Formula	Space group	Case	measured	Method	Remark	Result
Mo₂Te₃S	-	2D sheet	-	r2SCAN+SOC	doubtful	electron affinity 3.76 eV
AgMnO₂ (silver manganese oxide)	Cmcm	+3% (001) biaxial strain	-	DFT (PBEsol)	-	largest spin moment on one atom 3.658 μB; mean in-plane stress, positive in tension 5.525 GPa
Pt₄GeSi₃	Pmc2₁	uniaxial strain ε = +1% along [010]	-	r2SCAN meta-GGA	doubtful: the average over energy may be far from the value at the Fermi level itself, and can even change the other way	density of states within about 0.4 eV of the Fermi level 0.240 states/eV per atom
InAlCdO4	R3m	-	-	SevenNet-0 (machine-learned potential)	-	elastic constant C44 24.62 GPa; Poisson's ratio (Hill average) 0.389; longitudinal speed of sound in a polycrystal 5.701 km/s; transverse speed of sound in a polycrystal 2.426 km/s; elastic Debye temperature 349.6 K
NaLiFe2F6	Amm2	spins ferromagnetic	-	DFT (PBEsol)	-	magnetic moment 0.80 μB/atom
YTaO4	I-4m2	on the lattice of ScTaO4	unstrained YTaO4 (phase not stated): optical gap 5.2 eV (luminescence excitation spectrum)	r2SCAN meta-GGA	-	calculated band gap 3.18 eV
Si₇C	P3m1	uniaxial strain ε = -0.8% along [11-20]	-	r2SCAN meta-GGA	-	density of states at the Fermi level 0.061 states/eV per atom
Nb₂CoInS₂ (niobium cobalt indium sulfide)	Pm	-	-	DFT (PBE)	-	volume 16.6 Å³/atom
PtSe₂ (platinum selenide)	-	2D sheet, at the lattice parameters of HfSe₂	-	PET-OMAD-S (machine-learned potential)	-	lowest optical phonon at the zone centre (negative if imaginary) 177.6 cm⁻¹
GeSi₃C₃Sn	P3m1	-1.2% (11-20) biaxial strain	-	DFT (PBE)	-	volume 14.1 Å³/atom
ZrSSe	P3m1	-	-	DFT-LDA	-	shear modulus (Hill average) 27.34 GPa; Young's modulus (Hill average) 66.48 GPa; elastic constant C11 128.2 GPa; elastic constant C12 26.75 GPa; elastic constant C13 9.12 GPa
CeOTe	F-43m	-	-	SevenNet-0 (machine-learned potential)	-	volume 25.1 Å³/atom
Mn	Im-3m	-	-	DFT (PBEsol)	-	magnetic moment 0.64 μB/atom
L21 Ni₂ZnGe	-	-	-	DFT (PBEsol)	-	volume 11.7 Å³/atom
Gd₃AlGe (gadolinium aluminum germanide)	Pm-3m	-	-	PET-OMat-S (machine-learned potential)	-	formation energy -0.05 eV/atom
W₃MoO₁₂ (tungsten molybdenum oxide)	I4mm	uniaxial strain ε = +0.8% along [001]	-	rev-vdW-DF2	doubtful	hole mass (harmonic mean over directions) 1.595 m_e